When W3MoS7Te in P3m1 is calculated with GFN1-xTB (tight binding) (remark: doubtful: it relaxed to a cell whose proportions differ from the given one's by over 8%), the CBM effective mass is 0.89 m0. When In2PbCl2Br2 in C2/m is calculated with rVV10, the CBM effective mass is 0.50 m0.